crystal & space group & system & functional & remark & result \\
\hline
LaBi & P4/mmm, No. 123 & lattice parameters set to LaSb values & N12 & - & elastic constant C33 121.6 GPa; elastic constant C44 15.05 GPa; Poisson's ratio νH in the Hill approximation 0.331 \\
Lu4InGaN2 & P-6m2, No. 187 & lattice parameters set to Y4InGaN2 values & DFT (PBEsol) & - & elastic constant C33 137.3 GPa; elastic constant C44 49.66 GPa; Poisson's ratio νH in the Hill approximation 0.194; longitudinal wave speed cL in a polycrystal 3.829 km s⁻¹; speed of sound (shear waves, polycrystal) 2.361 km s⁻¹; Debye characteristic temperature from elastic data 286.0 K \\
BaNi2Ga & P6_3/mmc, No. 194 & - & DFT (PBEsol) & - & elastic constant C33 101.7 GPa; elastic constant C44 10.95 GPa; Poisson's ratio νH in the Hill approximation 0.333; longitudinal wave speed cL in a polycrystal 3.955 km s⁻¹; speed of sound (shear waves, polycrystal) 1.980 km s⁻¹; Debye characteristic temperature from elastic data 242.8 K \\
Pt4GeTe5 & R-3m, No. 166 & - & DFT (r2SCAN) & - & elastic constant C33 135.7 GPa; elastic constant C44 70.85 GPa; Poisson's ratio νH in the Hill approximation 0.318; longitudinal wave speed cL in a polycrystal 3.814 km s⁻¹; speed of sound (shear waves, polycrystal) 1.969 km s⁻¹; Debye characteristic temperature from elastic data 234.1 K \\
LuPt3Ge & P4mm, No. 99 & - & DFT (r2SCAN) & - & elastic constant C33 210.1 GPa; elastic constant C44 28.42 GPa; Poisson's ratio νH in the Hill approximation 0.337; longitudinal wave speed cL in a polycrystal 3.645 km s⁻¹; speed of sound (shear waves, polycrystal) 1.809 km s⁻¹; Debye characteristic temperature from elastic data 228.5 K \\
CaPb2Te3 & P-3m1, No. 164 & lattice parameters set to SrPb2Te3 values & DFT (PBEsol) & - & elastic constant C33 55.72 GPa; elastic constant C44 32.37 GPa; Poisson's ratio νH in the Hill approximation 0.238; longitudinal wave speed cL in a polycrystal 3.106 km s⁻¹; speed of sound (shear waves, polycrystal) 1.821 km s⁻¹; Debye characteristic temperature from elastic data 184.9 K \\
Zr8Ru3Pd & P4/mmm, No. 123 & lattice parameters set to Ti8Ru3Pd values & DFT (PBEsol) & - & elastic constant C33 372.3 GPa; elastic constant C44 121.8 GPa; Poisson's ratio νH in the Hill approximation 0.351; longitudinal wave speed cL in a polycrystal 6.542 km s⁻¹; speed of sound (shear waves, polycrystal) 3.131 km s⁻¹; Debye characteristic temperature from elastic data 425.5 K \\
ScAg5As & P4/mmm, No. 123 & - & DFT (r2SCAN) & - & elastic constant C33 109.0 GPa; elastic constant C44 25.54 GPa; Poisson's ratio νH in the Hill approximation 0.386; longitudinal wave speed cL in a polycrystal 3.770 km s⁻¹; speed of sound (shear waves, polycrystal) 1.626 km s⁻¹; Debye characteristic temperature from elastic data 204.0 K \\
La2Ga2In2O & I4/mmm, No. 139 & - & DFT (PBEsol) & - & elastic constant C33 113.7 GPa; elastic constant C44 16.54 GPa; Poisson's ratio νH in the Hill approximation 0.284; longitudinal wave speed cL in a polycrystal 3.527 km s⁻¹; speed of sound (shear waves, polycrystal) 1.936 km s⁻¹; Debye characteristic temperature from elastic data 223.9 K \\
Nb4Fe2NiPtSn4 & I-4, No. 82 & - & DFT (PBEsol) & - & elastic constant C33 289.4 GPa; elastic constant C44 68.80 GPa; Poisson's ratio νH in the Hill approximation 0.309; longitudinal wave speed cL in a polycrystal 5.361 km s⁻¹; speed of sound (shear waves, polycrystal) 2.817 km s⁻¹; Debye characteristic temperature from elastic data 358.2 K \\
Cs2CuBiCl6 & I4/mmm & on the lattice of Cs2CuAuCl6 & DFT (PBEsol) & - & elastic constant C33 39.32 GPa; elastic constant C44 11.81 GPa; Poisson's ratio νH in the Hill approximation 0.334; longitudinal wave speed cL in a polycrystal 3.549 km s⁻¹; speed of sound (shear waves, polycrystal) 1.772 km s⁻¹; Debye characteristic temperature from elastic data 197.5 K \\
Mg3N2 & P6_3/mmc, No. 194 & - & DFT (r2SCAN) & - & elastic constant C33 226.7 GPa; elastic constant C44 92.13 GPa; Poisson's ratio νH in the Hill approximation 0.224; longitudinal wave speed cL in a polycrystal 9.194 km s⁻¹; speed of sound (shear waves, polycrystal) 5.485 km s⁻¹; Debye characteristic temperature from elastic data 779.6 K \\
TaSe2 & R-3m, No. 166 & - & rVV10 & - & elastic constant C33 54.29 GPa; elastic constant C44 8.77 GPa; Poisson's ratio νH in the Hill approximation 0.269 \\
Zr3NbFe2 & P4/mmm, No. 123 & - & DFT (PBEsol) & - & elastic constant C33 206.6 GPa; elastic constant C44 52.95 GPa; Poisson's ratio νH in the Hill approximation 0.350; longitudinal wave speed cL in a polycrystal 5.325 km s⁻¹; speed of sound (shear waves, polycrystal) 2.557 km s⁻¹; Debye characteristic temperature from elastic data 334.5 K \\
Ca2MgGeN & P4/mmm, No. 123 & - & DFT (PBEsol) & doubtful & elastic constant C33 135.9 GPa \\
Zr5Au3 & P4/mmm, No. 123 & - & DFT (r2SCAN) & - & elastic constant C33 155.1 GPa; elastic constant C44 55.93 GPa; Poisson's ratio νH in the Hill approximation 0.366; longitudinal wave speed cL in a polycrystal 4.167 km s⁻¹; speed of sound (shear waves, polycrystal) 1.917 km s⁻¹; Debye characteristic temperature from elastic data 234.0 K \\
SrPt2GaAl & I-4m2, No. 119 & - & DFT (PBEsol) & - & elastic constant C33 146.0 GPa; elastic constant C44 38.70 GPa; Poisson's ratio νH in the Hill approximation 0.379; longitudinal wave speed cL in a polycrystal 3.784 km s⁻¹; speed of sound (shear waves, polycrystal) 1.670 km s⁻¹; Debye characteristic temperature from elastic data 208.2 K \\
TaSn2S6 & R-3, No. 148 & - & rVV10 & - & elastic constant C33 34.54 GPa; elastic constant C44 9.61 GPa; Poisson's ratio νH in the Hill approximation 0.267 \\
HfZr7C4O & R3m, No. 160 & - & DFT (PBEsol) & - & elastic constant C33 269.2 GPa; elastic constant C44 67.82 GPa; Poisson's ratio νH in the Hill approximation 0.263; longitudinal wave speed cL in a polycrystal 6.182 km s⁻¹; speed of sound (shear waves, polycrystal) 3.506 km s⁻¹; Debye characteristic temperature from elastic data 468.2 K \\
Nb2CSb MAX phase & P6_3/mmc, No. 194 & - & DFT (PBEsol) & - & elastic constant C33 284.2 GPa; elastic constant C44 116.5 GPa; Poisson's ratio νH in the Hill approximation 0.313; longitudinal wave speed cL in a polycrystal 5.903 km s⁻¹; speed of sound (shear waves, polycrystal) 3.082 km s⁻¹; Debye characteristic temperature from elastic data 411.6 K \\
CaBiPO6 & P312, No. 149 & - & DFT (PBEsol) & - & elastic constant C33 123.0 GPa; elastic constant C44 42.98 GPa; Poisson's ratio νH in the Hill approximation 0.292; longitudinal wave speed cL in a polycrystal 5.698 km s⁻¹; speed of sound (shear waves, polycrystal) 3.086 km s⁻¹; Debye characteristic temperature from elastic data 443.3 K \\
MoCu5 & P-62m & on the lattice of MoPd5 & DFT (PBEsol) & - & elastic constant C33 138.4 GPa; elastic constant C44 30.94 GPa; Poisson's ratio νH in the Hill approximation 0.268; longitudinal wave speed cL in a polycrystal 3.622 km s⁻¹; speed of sound (shear waves, polycrystal) 2.040 km s⁻¹; Debye characteristic temperature from elastic data 276.9 K \\
ScPt5As & P4/mmm, No. 123 & - & hybrid DFT (HSE06) & - & elastic constant C33 320.5 GPa; elastic constant C44 79.24 GPa; Poisson's ratio νH in the Hill approximation 0.328; longitudinal wave speed cL in a polycrystal 4.471 km s⁻¹; speed of sound (shear waves, polycrystal) 2.261 km s⁻¹; Debye characteristic temperature from elastic data 299.1 K \\
MgPd5Cd2 & I4/mmm, No. 139 & lattice parameters set to MgPd5Zn2 values & DFT (r2SCAN) & - & elastic constant C33 234.8 GPa; elastic constant C44 123.9 GPa; Poisson's ratio νH in the Hill approximation 0.378; longitudinal wave speed cL in a polycrystal 5.156 km s⁻¹; speed of sound (shear waves, polycrystal) 2.288 km s⁻¹; Debye characteristic temperature from elastic data 314.6 K \\